First-principles data

r2SCAN run on Ti₃HfP (#62) finished: average QTAIM atomic volume of Hf = 20.2 Å3, average QTAIM atomic volume of Ti = 14.6 Å3, average QTAIM atomic volume of P = 21.1 Å3
r2SCAN+rVV10 run on C₁₂H₁₂CaN₂O₈ (#14) finished: 1s-projected electron count per H site in the occupied bands = 0.6, occupied H 1s band centre relative to the VBM = -6.27 eV
r2SCAN+rVV10 run on Sr₄AsSe₂I (#10) finished: effective mass of holes in the b direction = 0.27 m_e, hole mass mh at 6 degrees from [101] = 1.7 m_e, hole mass mh at 7 degrees from [10−1] = 4.3 m_e
r2SCAN shifted to the HSE06 gap run on MgCuF₆ (#149) finished: calculated E_onset − Eg = 0.12 eV, lowest photon energy with direct absorption coefficient α_dir ≥ 10 μm⁻¹ = 1.99 eV, direct optical absorption coefficient α at λ = 589 nm = 25 per μm, theoretical maximum power conversion efficiency of a 0.5 μm thick solar cell from direct absorption = 22.5 %
r2SCAN run on Pd₄Ca₂P₃ (#119) finished: 4d-projected electron count per Pd site in the occupied bands = 9.3, occupied Pd 4d band center relative to the Fermi level = -3.42 eV, 3p-projected electron count per P site in the occupied bands = 4.0, occupied P 3p band center relative to the Fermi level = -3.83 eV
r2SCAN shifted to the HSE06 gap run on MgLi₄TeO₆ (#5) finished: lowest photon energy with direct absorption coefficient α_dir ≥ 1 μm⁻¹ = 5.70 eV, calculated E_onset − Eg = 0.31 eV, lowest photon energy with direct absorption coefficient α_dir ≥ 10 μm⁻¹ = 6.08 eV, direct optical absorption coefficient α at λ = 589 nm = 0.00 per μm, theoretical maximum power conversion efficiency of a 0.5 μm thick solar cell from direct absorption = 0.0 %
r2SCAN run on TaSr₂Na₃S₆ (#12) finished: 5d-projected electron count per Ta site in the occupied bands = 3.4, 3p-projected electron count per S site in the occupied bands = 5.1, occupied S 3p band centre relative to the VBM = -1.52 eV
r2SCAN run on Pd₂NiTi₃ (#65) finished: nickel electric field gradient (Vzz) = -1.04 ×10²¹ V/m², EFG asymmetry parameter η at the Ni site = 0.06, Ni quadrupolar coupling constant CQ (absolute value) = 4.06 MHz, highest nuclear quadrupole resonance frequency of nickel = 2.03 MHz